At the r2SCAN level, C1 Ge4 Si1 Sn4 [P1] (+1% (001) biaxial strain, out-of-plane dimension fixed) shows a mean distance to the closest neighbouring atom of 2.322 angstrom, a minimum distance from Ge to its nearest neighbors of 2.432 angstrom and a longest Ge bond length in the first coordination shell of 2.685 angstrom.